Computed values

DFT-r2SCAN predicts that Sm$_{5}$Fe$_{2}$Ga (I4/mcm, #140) has a bulk elastic modulus of 48 GPa.
DFT-r2SCAN predicts that MnHfN$_{2}$ (Pna2$_{1}$, #33) has an average volume per atom of 13.7 Å³ per atom.
DFT-r2SCAN predicts that Al$_{2}$TaO$_{5}$ (P1, #1) has an E$_{f}$ of -3.10 eV atom⁻¹.
DFT-PBEsol predicts that Zr$_{3}$O (R$\bar{3}$m, #166) has a bulk elastic modulus of 142 GPa.